First-principles data

Q: What does r²SCAN's bands fitted to HSE06's (with spin-orbit coupling) give for Te2O5 (No. 4)?
A: The HSE06+SOC band gap of the bands used is 3.16 eV.